trigonal ZrMo$_2$S$_8$ (space group P$\bar{3}$m1) by r2SCAN+D3(BJ) (remark: without LO-TO splitting) → maximum zone-center phonon frequency (no LO-TO splitting) 545 cm⁻¹
HgGeS (space group P3m1) by rVV10 (remark: without LO-TO splitting) → maximum zone-center phonon frequency (no LO-TO splitting) 342 cm⁻¹
monoclinic Zn$_4$STe$_3$ (space group Cm) by PBEsol (remark: without LO-TO splitting) → maximum zone-center phonon frequency (no LO-TO splitting) 294 cm⁻¹
trigonal BaSrCa$_2$O$_2$Se$_2$ (space group P3m1), on the lattice of BaSrCa2O2S2 by HSE06 (remark: without LO-TO splitting) → maximum zone-center phonon frequency (no LO-TO splitting) 586 cm⁻¹
In₂Sb₂SeSTe₄ (space group No. 10) by rVV10 (remark: without LO-TO splitting) → maximum zone-center phonon frequency (no LO-TO splitting) 171 cm⁻¹
rhombohedral Ga$_7$AlAs$_7$P (space group R3m) by PBEsol (remark: without LO-TO splitting) → maximum zone-center phonon frequency (no LO-TO splitting) 375 cm⁻¹
tetragonal BaGaAlSe$_4$ (space group P4/nbm) by HSE06 (remark: without LO-TO splitting) → maximum zone-center phonon frequency (no LO-TO splitting) 402 cm⁻¹
LiVF6 (space group Fm-3m) by PET-MAD-S 1.6 (machine-learned potential) (remark: without LO-TO splitting) → maximum zone-center phonon frequency (no LO-TO splitting) 694 cm⁻¹
orthorhombic GeTe$_2$ (space group Pbcn), +6.75% shear strain between [100] and [001] by LDA (remark: without LO-TO splitting) → maximum zone-center phonon frequency (no LO-TO splitting) 155 cm⁻¹
Hg2SnSiAs4 (space group I-4), +2% biaxial strain in the (001) plane, other dimensions held by PBEsol (remark: without LO-TO splitting) → maximum zone-center phonon frequency (no LO-TO splitting) 338 cm⁻¹
tetragonal HfTiIn (space group P4/nmm), on the lattice of HfZrIn by r2SCAN (remark: without LO-TO splitting) → maximum zone-center phonon frequency (no LO-TO splitting) 176 cm⁻¹
cubic LaNi$_4$Ag (space group F$\bar{4}$3m) by PET-OMat-S (machine-learned potential) (remark: without LO-TO splitting) → maximum zone-center phonon frequency (no LO-TO splitting) 259 cm⁻¹